compound, functional, remark, adsorption energy (negative if bound) [eV], formation energy (against CH4(g) and H2(g)) [eV]
cyclo-CH₂CH₂CH₂CH₂CH₂ adsorption structure on Mo(110), r2SCAN+rVV10//rev-vdW-DF2, the same calculation in rev-vdW-DF2 missed its lab check, -0.66, 3.26